At the r²SCAN level, the (110) facet of Be2SiO4 (I-42d, No. 122) shows an ionization potential of 8.9 eV.
At the r²SCAN+U level, the (120) facet of NbMoO4 (Pca21, No. 29) shows an ionization potential of 5.4 eV.
At the r²SCAN level, the (0001) surface of AlSiTe3 (P-31m) shows an ionization potential of 5.6 eV.
At the r²SCAN level, the (001) facet of CsAgI2 (Cmcm, No. 63) shows an ionization potential of 5.6 eV.
At the r²SCAN+rVV10 level, the (001) facet of Bi2Sb2TeSe5 (P-1, No. 2) shows an ionization potential of 5.7 eV.
At the r²SCAN level, the (010) facet of AgZrNS (Pmn21, No. 31) shows an ionization potential of 4.8 eV.
According to r²SCAN+rVV10, the (102) facet of CdGa2SnAs4 (I-42m, No. 121) has an ionization potential of 5.1 eV.
According to r²SCAN+rVV10, the (100) surface of VSCl (F-43m) has an ionization potential of 5.5 eV.
According to r²SCAN, the (100) facet of InAl4N5 (P21, No. 4) has an ionization potential of 5.4 eV.
At the r²SCAN level, the (01-12) facet of NaSbF6 (R-3, No. 148) shows an ionization potential of 10.5 eV.
At the r²SCAN+rVV10 level, the (01-14) facet of MgTe (P-3m1, No. 164) shows an ionization potential of 4.0 eV.
At the r²SCAN+rVV10 level, the (100) facet of NdS2 (P21/c, No. 14) (remark: 4f levels left out) shows an ionization potential of 5.8 eV.
According to r²SCAN, the (100) facet of NaBe2BC2 (Pnma, No. 62) has an ionization potential of 2.8 eV.
At the r²SCAN level, the (10-11) facet of Ge2TeO6 (P-31m, No. 162) shows an ionization potential of 6.3 eV.
According to r²SCAN, the (100) facet of Zn3Fe2SiS8 (P-4, No. 81) has an ionization potential of 6.3 eV.
According to r²SCAN+rVV10, the (001) surface of Cu(SCN)2 (P-1) has an ionization potential of 6.3 eV.
According to r²SCAN+rVV10, the (100) facet of CuFe2GeC2O4F12 (C2/c, No. 15) has an ionization potential of 8.9 eV.
According to r²SCAN, the (010) facet of MgB2O4 (Pccn, No. 56) has an ionization potential of 7.3 eV.
At the r²SCAN+rVV10 level, the (100) facet of PbSe2 (Pa-3, No. 205) shows an ionization potential of 4.5 eV.
At the r²SCAN+rVV10 level, the (001) facet of AgSbSe (P21/c, No. 14) shows an ionization potential of 4.8 eV.
At the r²SCAN level, the (001) facet of ZrO2 (C2/m, No. 12) shows an ionization potential of 6.8 eV.
According to GGA-PBEsol, the (001) facet of BaNiSi2O6 (I4/mmm, No. 139) (no spin) has an ionization potential of 2.4 eV.
At the r²SCAN+rVV10 level, the (110) facet of BiHfCl7 (Pmc21, No. 26) shows an ionization potential of 7.6 eV.
According to r²SCAN, the (201) facet of Cd4TlBiAs4 (P2/m, No. 10) has an ionization potential of 4.4 eV.